DFT results

We ran PET-OMat-S (machine-learned potential) on Zr substituting for W in NbWMo2 in F-43m (1 in 8) and found that its substitution energy E_sub is 0.4 eV.
When a neutral Sb-on-Pd antisite (SbPd) (5-fold site) in CaPd3Sb4Sr2 in P-4m2 (30-atom host supercell, chemical potentials taken from the elemental phases) is calculated with r²SCAN, the defect formation enthalpy ΔH_f is 2.3 eV.
When AuCu2NiSn2 (100) in C2/m (d_slab = 6.5 Å) is calculated with HSE06, the calculated bandgap energy is 0.0 eV.
We ran HSE06 on a (0001) film of Ge3N4 (about 8 Å thick) and found that its valence band maximum below the vacuum level is 6.7 eV.
We ran PBEsol on a (010)-oriented film of Al5Fe6Mn (≈12-Å-thick layer, film plane {110} in the underlying cubic frame, outermost Al exchanged for Sn) and found that its nearest-neighbor distance averaged over all atoms is 2.430 Å, its height difference Δz between the highest and lowest atoms is 11.99 Å and its substituent–host NN distance in the slab is 2.594 Å.
We ran HSE06 on the (100) surface of ZrGa2Al in I-4m2 (3.9 Å film) (remark: doubtful: it includes the strain energy of another functional's geometry) and found that its γ_surf is 1.7 J/m^2.
We ran r²SCAN on the neutral O interstitial (O_{i}) in ordered Mg0.25Cd0.75Te in I-42m (supercell size: 40 atoms) and found that its maximum host-atom displacement is 0.578 Å.
When I substituting for Te (site 2 of 4) in HfTiTe4 in P-3m1 (1 in 24) is calculated with mBEEF (remark: doubtful: it includes the strain energy of another functional's geometry), the substitution energy E_sub is -0.3 eV.
We ran PBEsol on a neutral O interstitial in EuFe4Sb12 in Im-3 (34-atom cell) (remark: not the ground state) and found that its DOS within ~0.4 eV of E_F is 0.846 states/eV per atom, its spin polarisation of the electronic states near the Fermi level is 53.97 %, its total spin magnetic moment of the cell is 10.23 μ_B and its maximum local spin moment is 6.794 μ_B.
When Se4V5 in I4/m is calculated with WC, the DOS within ~0.4 eV of E_F is 0.714 states/eV per atom.
When Mg replacing Sn (MgSn) in GeSi10Sn in P3m1 (1 out of 4) is calculated with r²SCAN, the cell parameter a is 3.898 Å, the cell length c is 19.46 Å, the average distance from the dopant site to its 4 nearest neighbors is 2.555 Å and the atomic volume change ΔΩ/Ω_0 is -0.433 %.
We ran rVV10 on Sn substituting for Mg in Ca4MgAg5 in P4/mmm (1 in 4) (remark: doubtful: it includes the strain energy of another functional's geometry) and found that its substitution energy E_sub is 0.2 eV.